{"formula": "C16H12Cl3NO4", "sg": "P1, #1", "xc": "r²SCAN+rVV10", "formation energy per atom [eV atom⁻¹]": -0.18}
{"formula": "C5H6F6O2", "sg": "P1", "xc": "HSE06", "theoretical smallest direct band-gap energy Eg,dir [eV]": 7.66, "bandgap calculated with spin–orbit coupling (SOC) [eV]": 7.66}